Formula & Case & Theory & Remark & O 1s binding energy shift without final-state effects, relative to the O average in the defect-free film [eV] & Initial-state contribution to the O 1s binding energy shift, referenced to the same atom with no defect present [eV] \\
\hline
InGaZnO$_{4}$ (amorphous, low density, 5.53 g/cm³) & O atom (bonded to 2 In, 1 Ga and 1 Zn; 3.92 Å from the defect) at an O vacancy (charge 0; the missing O was bonded to 2 In and 1 Ga; nearest metals Ga at 1.8 Å, In at 1.8 Å, In at 2.7 Å, Ga at 2.9 Å and Zn at 3.3 Å) & r2SCAN & not checked against measurements; a learned potential made the glass; with the core hole its sign may differ & 0.35 & -0.07 \\